Relaxed structures from a DFT study of Ta at the Σ5 (001) twist grain boundary in fcc Cu

They can include metastable forms and reference structures, such as a clean host or a free molecule. Learned potentials proposed many of the starting structures, and made any amorphous part.

A bicrystal and its third vector (Cu149Ta), relaxed in r2SCAN:
150
Lattice="5.6536 5.6536 -0.0077 -5.6536 5.6536 0.0065 -2.8564 -0.529 27.4413" pbc="T T T"
Cu 0.76 2.526 0.18
Cu -0.234 4.83 0.199
Cu -3.711 6.005 0.192
Cu 1.942 6.003 0.186
Cu -1.409 6.996 0.198
Cu 4.247 6.995 0.192
Cu 0.758 8.18 0.184
Cu -0.235 10.483 0.198
Cu -0.89 3.117 1.928
Cu -4.232 4.23 1.924
Cu 1.421 4.227 1.919
Cu -2.008 5.346 1.93
Cu 3.645 5.345 1.921
Cu -3.12 7.657 1.928
Cu 2.535 7.657 1.919
Cu -0.893 8.771 1.929
Cu 0.268 0.851 1.984
Cu 0.267 6.505 1.983
Cu -1.44 1.413 3.726
Cu 0.829 2.552 3.723
Cu -2.564 3.676 3.734
Cu 3.089 3.675 3.732
Cu -0.301 4.798 3.712
Cu -3.685 5.936 3.728
Cu 1.968 5.935 3.719
Cu -1.44 7.068 3.728
Cu 0.829 8.206 3.719
Cu -0.302 10.452 3.712
Cu 0.262 0.846 5.499
Cu -0.867 3.113 5.51
Cu -4.264 4.244 5.512
Cu 1.392 4.242 5.51
Cu -1.996 5.371 5.517
Cu 3.661 5.369 5.505
Cu 0.261 6.498 5.494
Cu -3.131 7.633 5.519
Cu 2.523 7.633 5.506
Cu -0.868 8.765 5.516
Cu -1.433 1.418 7.288
Cu 0.823 2.544 7.293
Cu -2.569 3.676 7.291
Cu -0.303 4.807 7.297
Cu -3.697 5.936 7.299
Cu 1.961 5.938 7.281
Cu -1.432 7.068 7.299
Cu 0.825 8.193 7.282
Cu -2.566 9.331 7.302
Cu -0.303 10.46 7.298
Cu -0.883 3.101 9.073
Cu -4.254 4.23 9.08
Cu 1.392 4.247 9.076
Cu -2.003 5.368 9.083
Cu 3.644 5.385 9.071
Cu -5.399 6.504 9.083
Cu 0.272 6.512 9.072
Cu -3.133 7.633 9.074
Cu 2.522 7.633 9.069
Cu -0.865 8.762 9.076
Cu -5.961 4.806 10.837
Cu -0.308 4.807 10.829
Cu -1.476 1.408 10.902
Cu 0.829 2.538 10.865
Cu -2.56 3.639 10.902
Cu -3.69 5.945 10.871
Cu 1.949 5.975 10.893
Cu -1.443 7.078 10.872
Cu 0.864 8.206 10.893
Cu -2.576 9.325 10.871
Cu 1.325 4.361 12.649
Cu -0.772 3.08 12.657
Cu -4.235 4.343 12.657
Cu -1.943 5.255 12.661
Cu 3.619 5.272 12.656
Cu -5.513 6.442 12.656
Cu 0.16 6.532 12.651
Cu -0.751 8.823 12.654
Cu -3.137 1.983 12.876
Ta -3.135 7.638 12.889
Cu -5.974 4.818 14.62
Cu -0.32 4.816 14.612
Cu -1.484 2.494 14.825
Cu -3.651 3.66 14.832
Cu 1.977 3.696 14.846
Cu 3.004 5.975 14.821
Cu -4.856 7.12 14.85
Cu 0.835 7.146 14.822
Cu -1.443 8.175 14.848
Cu -2.621 5.936 14.852
Cu -0.897 0.837 16.582
Cu -3.153 1.992 16.639
Cu 0.223 3.149 16.571
Cu -1.996 4.245 16.593
Cu -4.308 5.367 16.577
Cu 1.346 5.391 16.583
Cu -0.873 6.489 16.571
Cu -3.152 7.645 16.614
Cu 0.248 8.802 16.584
Cu -1.995 9.924 16.579
Cu -1.448 2.55 18.379
Cu -3.713 3.697 18.388
Cu 1.934 3.693 18.362
Cu -5.98 4.819 18.388
Cu -0.326 4.819 18.38
Cu -2.59 5.944 18.366
Cu 3.057 5.941 18.377
Cu -4.857 7.082 18.367
Cu 0.792 7.089 18.38
Cu -1.451 8.211 18.362
Cu -3.158 7.646 20.146
Cu -0.895 0.859 20.16
Cu -3.157 1.992 20.155
Cu -5.418 3.128 20.177
Cu 0.239 3.123 20.163
Cu -2.021 4.255 20.159
Cu -4.287 5.387 20.16
Cu 1.363 5.383 20.158
Cu -0.899 6.516 20.154
Cu -2.024 9.905 20.152
Cu -2.595 0.296 21.938
Cu -1.471 2.557 21.941
Cu -3.715 3.689 21.949
Cu -0.332 4.828 21.947
Cu -2.596 5.951 21.936
Cu -4.853 7.075 21.945
Cu 0.799 7.074 21.94
Cu -1.471 8.21 21.938
Cu -3.714 9.342 21.944
Cu -5.986 4.828 21.956
Cu -3.152 1.968 23.744
Cu -5.422 3.124 23.685
Cu 0.234 3.125 23.674
Cu -2.041 4.281 23.743
Cu -4.267 5.395 23.746
Cu 1.387 5.394 23.74
Cu -6.579 6.507 23.744
Cu -0.926 6.507 23.736
Cu -3.151 7.623 23.743
Cu -2.041 9.932 23.738
Cu -1.442 2.625 25.465
Cu -3.748 3.617 25.481
Cu -5.922 4.801 25.483
Cu -0.267 4.801 25.476
Cu -4.927 7.104 25.473
Cu 0.724 7.103 25.468
Cu -1.443 8.279 25.47
Cu -3.749 9.271 25.48
Cu -2.605 0.3 25.691
Cu -2.604 5.956 25.693
Cu -5.445 3.135 27.412
Cu 0.208 3.135 27.404

A bicrystal and its third vector (Cu74Ta), relaxed in r2SCAN:
75
Lattice="5.6536 0 -0.0038 0 5.6536 0.0002 -2.8405 -0.525 27.5667" pbc="T T T"
Cu 1.945 0.356 0.176
Cu 4.25 1.349 0.186
Cu 0.759 2.533 0.174
Cu 5.419 4.836 0.184
Cu 2.537 2.009 1.914
Cu 4.765 3.123 1.918
Cu 1.424 4.234 1.912
Cu 3.648 5.353 1.917
Cu 0.273 0.858 1.979
Cu 1.973 0.288 3.72
Cu 4.217 1.421 3.72
Cu 0.834 2.558 3.722
Cu 3.094 3.682 3.73
Cu -0.297 4.804 3.705
Cu 0.267 0.851 5.5
Cu 2.528 1.987 5.517
Cu 4.791 3.121 5.51
Cu 1.395 4.25 5.511
Cu 3.666 5.377 5.512
Cu 1.968 0.29 7.297
Cu 4.23 1.426 7.298
Cu 0.828 2.547 7.298
Cu 3.09 3.686 7.301
Cu -0.296 4.815 7.31
Cu 0.274 0.86 9.089
Cu 2.529 1.987 9.087
Cu -0.868 3.116 9.091
Cu 1.401 4.245 9.089
Cu 3.656 5.387 9.089
Cu 1.961 0.311 10.902
Cu 4.207 1.42 10.9
Cu 0.854 2.557 10.899
Cu 3.097 3.667 10.9
Cu -0.298 4.817 10.861
Cu 0.113 0.842 12.716
Cu -0.708 3.135 12.712
Cu 1.381 4.403 12.713
Cu 3.677 5.223 12.718
Ta 2.535 1.986 12.934
Cu -0.296 4.819 14.696
Cu 3.061 0.294 14.924
Cu 0.835 1.464 14.923
Cu -1.423 2.522 14.922
Cu 2.006 3.69 14.92
Cu 1.373 -0.27 16.675
Cu -0.86 0.835 16.674
Cu 2.53 1.994 16.699
Cu 0.268 3.152 16.674
Cu 3.689 4.256 16.677
Cu 3.086 0.291 18.466
Cu 0.823 1.438 18.468
Cu -1.42 2.551 18.469
Cu 1.971 3.695 18.469
Cu -0.297 4.82 18.479
Cu 2.526 1.993 20.248
Cu 1.393 -0.266 20.26
Cu -0.868 0.861 20.261
Cu 0.267 3.129 20.272
Cu -1.991 4.254 20.261
Cu 3.088 0.298 22.04
Cu 0.83 1.422 22.048
Cu -1.441 2.558 22.049
Cu 1.969 3.691 22.049
Cu -0.302 4.83 22.064
Cu 0.264 3.125 23.791
Cu 1.417 -0.258 23.855
Cu -0.895 0.856 23.852
Cu 2.531 1.971 23.851
Cu -2.012 4.281 23.857
Cu 0.755 1.45 25.586
Cu -1.412 2.626 25.583
Cu 1.937 3.618 25.593
Cu -0.238 4.802 25.593
Cu -2.576 0.307 25.811
Cu 0.242 3.146 27.523
